Computed values

[PET-OMat-S+D3(BJ) (machine-learned potential)] AlBNP (P-6m2), +3% uniaxial deformation along [11-20], cell otherwise fixed: E_strained − E_unstrained = 16.35 meV/atom, stress along the uniaxial loading direction (positive for tension) = 11.99 GPa
[HSE06@PBE] Ga2SeS (P3m1), -1.5% biaxial strain in the (0001) plane: calculated band gap E_g = 2.10 eV
[DFT (LDA)] ordered Sn0.5Ge0.5Te2 (P-3m1) (remark: doubtful): electronic DOS in a window of about ±0.2 eV centered on the Fermi energy = 0.716 states/eV per atom
[SCAN] PtPdGe2 (Pmn2_1), under 2.5 GPa pressure: calculated band gap E_g = 0.00 eV